Calculations on Ho2O2(SO4) in C2/c with DFT-r2SCAN yield an energy of formation of -2.98 eV per atom.